{"compound": "ordered PbS0.25Te0.75", "space_group": "R-3m, No. 166", "system": "+3% biaxial strain in the (0001) plane, other dimensions held", "method": "SCAN", "calculated minimum direct band gap [eV]": 0.696}